First-principles data

| Crystal | Case | Method | Remark | Most stable defect charge state with the Fermi energy at the top of the silicon valence band [e] | Thermodynamically stable charge state for EF at the Si CBM [e] |
|---|---|---|---|---|---|
| V_Si near the Si₂N₂O/Si(001) interface | 0.9 Å into the Si from interface 1, at a site bonded to 2 N + 2 Si | r²SCAN | one site in one model; shallow levels aren't counted; a nearby site is lower; a lower state of another sort isn't counted; includes a wider rearrangement of the stack; the carrier is trapped on other atoms nearby; its rebonding leaves an atom further out short of a bond | 1 | -1 |
| Pt on Si's site near the interface of Si3N4 on Si(001) | 3.9 Å into the Si from interface 1 | HISS | one site in one model; shallow levels aren't counted | 1 | -1 |
| silicon dangling bond back-bonded to three O atoms with an S atom added, near the interface of SiO₂ on silicon(110) | 4.3 Å from interface 2 on the amorphous SiO₂ side | TASK | one site in one model; shallow levels aren't counted; a lower structure may be missing | 0.00 | -1 |
| interstitial H near the interfaces of the HfO₂/SiO₂/Si(110) structure | upper (110) Si/SiO₂ face, interface 1, 0.6 Å into Si, bonded to 1 Si (charge +1) or 1 Si (charge -1) | r²SCAN | one site in one model; shallow levels aren't counted; its depth differs with its charge | 1 | -1 |
| interstitial Si near the interface of Si4O5N2 on Si(001) | 1.2 Å into the Si from interface 1, bonded to 1 N + 1 O + 1 Si at charge +2, bonded to 1 N + 3 Si at charge 0 | HSE06 | one site in one model; shallow levels aren't counted | 2 | 0.00 |
| interstitial H near the interface of ZrO2/SiO2 on Si(001) | 4.9 Å into the amorphous ZrO2 from interface 2, the first interface of SiO2 with ZrO2, bonded to 1 O at charge +1, bonded to 3 Zr at charge -1 | HSE06 | one site in one model; shallow levels aren't counted | 1 | -1 |
| O vacancy with added H near the interface of Hf₀.₅Zr₀.₅O₂/SiO₂ on Si(001) | 0.1 Å into amorphous Hf₀.₅Zr₀.₅O₂ from interface 2, the first SiO₂/Hf₀.₅Zr₀.₅O₂ interface | TASK | one site in one model; shallow levels aren't counted; the passivant doesn't stay bonded at the defect; includes a wider rearrangement of the stack; its depth differs with its charge | 3 | 1 |
| V_Si near the Al₂O₃/Si(001) interface | 3.0 Å into the Si from interface 2, the lower (001) face of Si against Al2O3, at a site bonded to 4 Si | HSE06 | one site in one model; shallow levels aren't counted; a nearby site is lower; a lower state of another sort isn't counted; includes a wider rearrangement of the stack; a broken-symmetry spin state | 1 | -2 |